DFT results

formula & space group & method & result \\
\hline
Co$_{2}$Zr$_{8}$C & No. 12 & r²SCAN & principal EFG component V$_{zz}$ at the Co site 6.51 ×10²¹ V/m²; asymmetry parameter η of the Co EFG tensor 0.44; size of the Co NMR quadrupolar coupling C$_{Q}$ 66.1 MHz; highest NQR transition frequency for Co 13.9 MHz; principal EFG component V$_{zz}$ at the C site 0.89 ×10²¹ V/m²; asymmetry parameter η of the C EFG tensor 0.17 \\
SnGaIn$_{6}$ & No. 2 & r²SCAN & principal EFG component V$_{zz}$ at the Ga site -5.06 ×10²¹ V/m²; asymmetry parameter η of the Ga EFG tensor 0.54; size of the Ga NMR quadrupolar coupling C$_{Q}$ 20.9 MHz; highest NQR transition frequency for Ga 11.0 MHz; principal EFG component V$_{zz}$ at the Sn site -9.75 ×10²¹ V/m²; asymmetry parameter η of the Sn EFG tensor 0.33 \\
VRh2Zn & Pmmm & r²SCAN & principal EFG component V$_{zz}$ at the V site 2.53 ×10²¹ V/m²; asymmetry parameter η of the V EFG tensor 0.53; size of the V NMR quadrupolar coupling C$_{Q}$ 3.18 MHz; highest NQR transition frequency for V 0.662 MHz; principal EFG component V$_{zz}$ at the Zn site -0.61 ×10²¹ V/m²; asymmetry parameter η of the Zn EFG tensor 0.44 \\
Ca2Rh4PdSb3 & P-4m2 & r²SCAN & principal EFG component V$_{zz}$ at the Ca site 1.30 ×10²¹ V/m²; asymmetry parameter η of the Ca EFG tensor 0.56; size of the Ca NMR quadrupolar coupling C$_{Q}$ 1.28 MHz; highest NQR transition frequency for Ca 0.266 MHz; principal EFG component V$_{zz}$ at the Pd site -1.54 ×10²¹ V/m²; asymmetry parameter η of the Pd EFG tensor 0.00 \\
InAs3 & R-3m & r²SCAN & principal EFG component V$_{zz}$ at the In site 5.37 ×10²¹ V/m²; asymmetry parameter η of the In EFG tensor 0.00; size of the In NMR quadrupolar coupling C$_{Q}$ 100 MHz; highest NQR transition frequency for In 16.7 MHz; principal EFG component V$_{zz}$ at the As site -11.8 ×10²¹ V/m²; asymmetry parameter η of the As EFG tensor 0.65 \\
Rh$_{2}$CoMn & No. 123 & r²SCAN & principal EFG component V$_{zz}$ at the Mn site 0.23 ×10²¹ V/m²; asymmetry parameter η of the Mn EFG tensor 0.00; size of the Mn NMR quadrupolar coupling C$_{Q}$ 1.82 MHz; highest NQR transition frequency for Mn 0.545 MHz; principal EFG component V$_{zz}$ at the Co site 1.44 ×10²¹ V/m²; asymmetry parameter η of the Co EFG tensor 0.00 \\
YCo3Ga2 & P6/mmm & r²SCAN & principal EFG component V$_{zz}$ at the Ga site -9.73 ×10²¹ V/m²; asymmetry parameter η of the Ga EFG tensor 0.81; size of the Ga NMR quadrupolar coupling C$_{Q}$ 40.2 MHz; highest NQR transition frequency for Ga 22.2 MHz \\
MnCu$_{2}$S$_{3}$ & No. 12 & r²SCAN & principal EFG component V$_{zz}$ at the Mn site -1.77 ×10²¹ V/m²; asymmetry parameter η of the Mn EFG tensor 0.48; size of the Mn NMR quadrupolar coupling C$_{Q}$ 14.1 MHz; highest NQR transition frequency for Mn 4.07 MHz \\
RuFeCaSi$_{2}$ & No. 119 & r²SCAN & principal EFG component V$_{zz}$ at the Ca site -2.04 ×10²¹ V/m²; asymmetry parameter η of the Ca EFG tensor 0.00; size of the Ca NMR quadrupolar coupling C$_{Q}$ 2.01 MHz; highest NQR transition frequency for Ca 0.431 MHz; principal EFG component V$_{zz}$ at the Fe site -1.01 ×10²¹ V/m²; asymmetry parameter η of the Fe EFG tensor 0.00 \\
Rb2Eu(CO3)2 & R-3m & r²SCAN & principal EFG component V$_{zz}$ at the Rb site 5.31 ×10²¹ V/m²; asymmetry parameter η of the Rb EFG tensor 0.00; size of the Rb NMR quadrupolar coupling C$_{Q}$ 17.1 MHz; highest NQR transition frequency for Rb 8.57 MHz; principal EFG component V$_{zz}$ at the Eu site 0.48 ×10²¹ V/m²; asymmetry parameter η of the Eu EFG tensor 0.00 \\
Ca3Au8Sb & R3m & r²SCAN & principal EFG component V$_{zz}$ at the Sb site 1.59 ×10²¹ V/m²; asymmetry parameter η of the Sb EFG tensor 0.00; size of the Sb NMR quadrupolar coupling C$_{Q}$ 20.9 MHz; highest NQR transition frequency for Sb 6.27 MHz \\
BiNaRbCs & No. 164 & r2SCAN+rVV10 & principal EFG component V$_{zz}$ at the Bi site -4.68 ×10²¹ V/m²; asymmetry parameter η of the Bi EFG tensor 0.00; size of the Bi NMR quadrupolar coupling C$_{Q}$ 47.7 MHz; highest NQR transition frequency for Bi 7.96 MHz \\
Ca3MnGa3Ge2 & P-62m & r²SCAN & principal EFG component V$_{zz}$ at the Ca site 1.58 ×10²¹ V/m²; asymmetry parameter η of the Ca EFG tensor 0.71; size of the Ca NMR quadrupolar coupling C$_{Q}$ 1.56 MHz; highest NQR transition frequency for Ca 0.316 MHz; principal EFG component V$_{zz}$ at the Mn site -3.67 ×10²¹ V/m²; asymmetry parameter η of the Mn EFG tensor 0.29 \\
NaYTiO4 & Pbcm & r²SCAN & principal EFG component V$_{zz}$ at the Na site -0.46 ×10²¹ V/m²; asymmetry parameter η of the Na EFG tensor 0.34; size of the Na NMR quadrupolar coupling C$_{Q}$ 1.16 MHz; highest NQR transition frequency for Na 0.589 MHz; principal EFG component V$_{zz}$ at the Y site 8.97 ×10²¹ V/m²; asymmetry parameter η of the Y EFG tensor 0.86 \\
Sc4GeSbTe2 & P2/m & r²SCAN & principal EFG component V$_{zz}$ at the Ge site 0.60 ×10²¹ V/m²; asymmetry parameter η of the Ge EFG tensor 0.31; size of the Ge NMR quadrupolar coupling C$_{Q}$ 2.82 MHz; highest NQR transition frequency for Ge 0.467 MHz; principal EFG component V$_{zz}$ at the Sb site -0.74 ×10²¹ V/m²; asymmetry parameter η of the Sb EFG tensor 0.53 \\
Cd$_{5}$Ac & No. 191 & r²SCAN & principal EFG component V$_{zz}$ at the Ac site 1.96 ×10²¹ V/m²; asymmetry parameter η of the Ac EFG tensor 0.00 \\